Q: What does PBE+D3(BJ) give for the (001) surface of SnGeO4 [P-421m] (12.2 Å film)?
A: The electron affinity χ is 5.88 eV.